Calculated properties

Compound & Case & Method & Shortest adsorbate–surface Br–Ru distance [Å] \\
\hline
atomic Br adsorbed on the clean RuAl(110) surface & coverage 1.00 per nm² & rev-vdW-DF2 & 2.58 \\
atomic Br adsorbed on clean Ru(0001) & coverage 0.99 per nm² & r2SCAN+rVV10 & 2.58 \\